Simulation summary

formula; symmetry; functional; spin moment of Fe [μB]
CaFe4Sb12; Im-3; RPBE; 0.66
spinel CdFe2O4; Fd-3m; vdW-DF3-opt2; 3.54